First-principles data

[HSE06 ΔSCF on r²SCAN geometries] hexagonal lanthanum(III) oxide (space group #164), Al-H pair (Al_La–H_i), charge -1, atom: Al with 4 O at 1.78 to 1.82 Å, part of the defect (remark: such values missed their lab check, which had only other elements): Al 2p BE shift referenced to the aluminum-on-lanthanum defect with charge 0 = -0.11 eV
[PBEsol ΔSCF on r²SCAN geometries] wurtzite AlN (space group P63mc), S on N's site next to Zn on Al's site, charge 0, atom: Al with 3 N at 1.86 Å and 1 S at 2.23 Å, 2.2 Å from the defect (remark: such values missed their lab check, which had only other elements): Al 2p XPS chemical shift relative to the defect-free host = 0.18 eV